Simulation summary

SnPbS2 (space group No. 123), (110) facet, thickness t = 11.7 Å / GGA-PBE / IP: 4.17 eV